First-principles data

## HgGeSb2 (space group I-42d), (110) surface, 11.2 Å film
GAM results
ionization energy: 4.46 eV

## Na2AuBi (space group Cmcm), tin replacing bismuth (SnBi), substitution level 1/8
r2SCAN results
theoretical widest gap near the Fermi level: 0.240 eV
theoretical gap between filled and empty levels: 0.000 eV

## KAsSeO6(11-20) surface (space group P312), 7.3 Å slab
r2SCAN results
ionization energy: 7.59 eV

## Ca8Mg2In (space group Imm2)
PET-MAD-S 1.6 (machine-learned potential) results
energy of formation: -0.13 eV/atom

## Al5GaS6 (space group Cm)
HSE06+D3(BJ) results
theoretical band gap: 2.34 eV

## ScFeAl2 (space group P4/mmm), neutral aluminum vacancy (VAl), 32-atom host supercell
PBEsol results
density of states within about 0.4 eV of the Fermi level: 0.986 states/eV per atom
spin polarisation near the Fermi level: -5.19 %
net spin moment of the cell: 5.286 μB
largest spin moment on one atom: 0.906 μB

## full-Heusler Co2FeAl, titanium replacing aluminum (TiAl), substitution level 1/8
MACE-MPA-0 (machine-learned potential) results
substitution energy: 0.53 eV

## Mg2PtPd3 (space group Cmmm), (100) surface, 4.0 Å film
HSE06 results
theoretical band gap: 0.00 eV

## Ge3Si7 (space group I-4m2), gallium replacing germanium (GaGe) (next to 4 Ge), substitution level 1/9
PBEsol results
theoretical gap between filled and empty levels: 0.000 eV

## YRuIn5 (space group P4/mmm), neutral yttrium vacancy (VY), 28 atoms per supercell, pure elements as reference
r2SCAN results
defect formation energy: 2.80 eV

## CaWO4 (space group P2/c), neutral W vacancy, 24-atom cell, from the pure elements
LDA results
defect formation energy: 12.54 eV

## Cu4Al (space group P-3m1)
MACE-MPA-0 (machine-learned potential) results
energy of formation: -0.04 eV/atom

## HfWSi (space group Pnma), indium replacing silicon (InSi), substitution level 1/8
SOGGA results
density of states within about 0.4 eV of the Fermi level: 0.370 states/eV per atom

## In2SnBr2I2(110) surface (space group C2/m), 12.4 Å slab
r2SCAN results
ionization energy: 5.64 eV

## Li2SrAsH (space group Cmcm)
SG4 results
remark: without LO-TO splitting
top optical phonon: 1052 cm-1

## GaAl4N2P3 (space group I-4m2)
HSE06 results
mean electron mass: 0.18 m_e

## Y2Si2O7 (space group P4_32_12)
LDA results
mean electron mass: 1.01 m_e

## Cu2ZrTe3 (space group C2/m), bromine replacing tellurium (BrTe) (next to 2 Cu and 2 Zr), substitution level 1/12
MACE-MPA-0 (machine-learned potential) results
substitution energy: -0.28 eV

## CrRu2Zn (space group P4/mmm), magnesium replacing zinc (MgZn), 12.5% Mg-doped
r2SCAN results
remark: doubtful
net spin moment of the cell: 6.573 μB

## ZnVO3(010) surface (space group Cmcm), 10.2 Å slab
HSEsol results
largest spin moment on one atom: 0.787 μB

## Cs2NbSeCl5 (space group I4mm)
PBEsol results
hole mass (harmonic mean over directions): 1.405 m_e
shear modulus (Hill average): 5.83 GPa
Young's modulus (Hill average): 14.95 GPa
elastic constant C11: 21.81 GPa
elastic constant C12: 5.79 GPa

## Na2Ta2SeS3(11-20) surface (space group P3m1), 8.5 Å slab
HISS results
work function: 3.62 eV

## AgAlSe2(11-20) surface (space group P3m1), 7.4 Å slab
PBEsol results
surface energy: 0.11 J/m2

## BaFe2Si2(101) surface (space group I4/mmm), 3.8 Å slab
PBEsol results
remark: doubtful
spin polarisation near the Fermi level: -57.85 %